[r2SCAN+rVV10] Sn2Ge2SSe3 in Pm, no. 6: energy of formation = -0.36 eV/atom
[DFT-r2SCAN] scandium aluminum oxide ScAlO3 in R3c, no. 161: energy of formation = -3.58 eV/atom
[DFT-PBEsol] ScCsGeBr3Cl3 in P1, no. 1: energy of formation = -1.65 eV/atom
[RPA@r2SCAN] yttrium iridium silicide Y2IrSi in Amm2, no. 38: energy of formation = -0.90 eV/atom
[SevenNet-l3i5 (machine-learned potential)] CuAu-type IrNb: energy of formation = -0.49 eV/atom
[DFT-r2SCAN] Al2Ga2AsSb3 in R3m, no. 160: energy of formation = -0.28 eV/atom
[DFT-HSE06] PtCu2 intermetallic in C2/m, no. 12: energy of formation = -0.18 eV/atom
[MS-PBEl] Hf3TiC4 in Pm-3m: energy of formation = -0.93 eV/atom
[r2SCAN+rVV10] WNbSSe3 in P3m1, no. 156 (remark: doubtful: it includes the strain energy of another functional's geometry): energy of formation = -0.87 eV/atom
[DFT-PBEsol] NbWCN in Pmn21: energy of formation = -0.70 eV/atom
[SevenNet-0 (machine-learned potential)] K3NaTe2 in P-4m2: energy of formation = -1.02 eV/atom
[MS2] silver gallium selenide AgGaSe2 in P3m1, no. 156: energy of formation = -0.26 eV/atom; vs experimental value: AgGaSe2 (I-42d): formation enthalpy -239.4 kJ/mol (298 K, EMF)
[DFT-HSE06] Ti5Nb intermetallic in P-62m, no. 189 (remark: doubtful: it includes the strain energy of another functional's geometry): energy of formation = 0.07 eV/atom
[mBEEF] MgPt2Ga in I4/mmm: energy of formation = -0.88 eV/atom
[DFT (LDA)] Zr2CrFe3 intermetallic in R-3m, no. 166 (remark: not the ground state; doubtful: it relaxed to a cell whose proportions differ from the given one's by over 8%): energy of formation = -0.31 eV/atom
[RPA@r2SCAN] CuSiAsS in R3m, no. 160: energy of formation = -0.40 eV/atom